Ru substituting for Mg in MgVO3 (Cmcm) (1 in 6) was studied in HSE06, where its calculated largest E_g near the Fermi energy equals 2.274 eV, its calculated HOMO-LUMO gap equals 2.274 eV, its net spin magnetisation per cell equals 6 μ_B and its maximum local spin moment equals 0.814 μ_B.
Within PET-OMat-S (machine-learned potential), Co2Al3 (I4/mmm) is found to have a Voigt–Reuss–Hill shear modulus of 67.77 GPa, an E_VRH of 175.8 GPa, a single-crystal elastic constant C11 of 187.3 GPa, a single-crystal elastic constant C12 of 148.5 GPa, a single-crystal elastic constant C13 of 110.4 GPa and a single-crystal elastic constant C33 of 191.3 GPa.
Within PBEsol, Pt4Ni4Ga (I4/mmm) is found to have a polycrystalline shear wave velocity of 2.424 km s⁻¹ and a θ_D from elastic constants of 345.9 K.
Within r2SCAN+rVV10, the (100) surface of LaRhNiP2 (P4/nmm) (8.1 Å film) is found to have a work function of 3.99 eV.
Within HSE03, a neutral vacant germanium site (site 4 of 5) in Ge9C (Cm) (30-atom host supercell) is found to have an electronic density of states near the Fermi level (within about 0.4 eV) of 0.180 states/eV per atom.
Within r²SCAN, Mo2Mn3Co (R-3m) (remark: doubtful: the reference from which the result counts may be unsound) is found to have a formation enthalpy of 0.21 eV atom⁻¹.
A neutral Hf-on-Al antisite in Hf4AlGe7 (C2) (48-atom cell) was studied in MS-PBEl, where its electronic density of states near the Fermi level (within about 0.4 eV) equals 0.288 states/eV per atom.
Ga3Al2N2P3(010) surface (Cm) (slab thickness = 7.1 Å) was studied in HSE06, where its γ_surf equals 0.82 J/m2.
TaNbWSi6(100) surface (Fmm2) (slab thickness = 9.2 Å) was studied in r2SCAN+D3(BJ)-ATM, where its γ_surf equals 2.44 J/m2.
Within r²SCAN, Sc4ZrZn(110) surface (P4/mmm) (slab thickness = 4.5 Å) is found to have a γ_surf of 1.21 J/m2.
Cd2Zn2Se3Te (Pm) was studied in r²SCAN, where its unit-cell parameter a equals 7.343 angstrom, its cell parameter along the b axis equals 4.234 angstrom and its c equals 13.96 angstrom.
Zr5TiC6(100) surface (C2/m) (slab thickness = 20.8 Å) was studied in HISS (remark: doubtful), where its work function equals 4.23 eV.
Within r²SCAN, a neutral vacant indium site in HfMn4In (F-43m) (24-atom supercell, referenced to the pure elements) (remark: doubtful) is found to have a defect formation enthalpy ΔH_f of 3.28 eV.
Within PBEsol, Ti3Rh (Cmcm) is found to have an electronic density of states near the Fermi level (within about 0.4 eV) of 1.034 states/eV per atom.
Within PBEsol, a neutral vacant aluminum site in In2AlN2As (Imm2) (30-atom host supercell) is found to have an electronic density of states near the Fermi level (within about 0.4 eV) of 0.114 states/eV per atom.
Within HSE06, a neutral vacant sulfur site (site 1 of 2) in Y8Ge3PS4 (R-3m) (32-atom supercell, referenced to the pure elements) (remark: doubtful: it includes the strain energy of another functional's geometry) is found to have a defect formation enthalpy ΔH_f of 4.91 eV.
Within HSE06, MgBeCd4Zn2Te8 (Cm) is found to have a V/N of 31.8 Å³ per atom.
Within r²SCAN, a (100) film of PtSiS (about 9 Å thick, with Se for the outermost S) is found to have an IP of 5.21 eV.
Within MACE-MPA-0 (machine-learned potential), neutral interstitial silicon in Hf2RuSi2 (P4/mbm) (30-atom supercell, referenced to the pure elements) is found to have a defect formation enthalpy ΔH_f of 0.64 eV.
Within r²SCAN, beta-MoNi4(101) surface (slab thickness = 8.9 Å) is found to have a mean nearest-neighbor separation of 2.429 angstrom, a distance between the top and bottom atomic planes of the slab of 8.112 angstrom and a closest atom–atom distance of 2.398 angstrom.
Within HSE06, tungsten incorporated on the tantalum sublattice (site 2 of 2) in Ti3Ta2NbRu6 (P4mm) (1 in every 4 substituted) (remark: doubtful: it includes the strain energy of another functional's geometry) is found to have an energy of substitution of 1.71 eV.
A neutral Cu vacancy (site 2 of 3) in Ag4Cu3 (I4mm) (35-atom cell, Ag-rich) was studied in PBEsol, where its defect formation enthalpy ΔH_f equals 0.78 eV.
Within r²SCAN, LaGa2Al2 (I4/mmm) is found to have a unit-cell parameter a of 4.282 angstrom and a c of 11.06 angstrom. As measured, LaGa2Al2 (I4/mmm) has a = 4.276, c = 11.16 Å (BaAl4 type, approximate composition, end of homogeneity range).
Within r2SCAN+SOC, WTi2VC4 (R3m) (remark: doubtful: it includes the strain energy of another functional's geometry) is found to have a formation enthalpy of -0.65 eV atom⁻¹.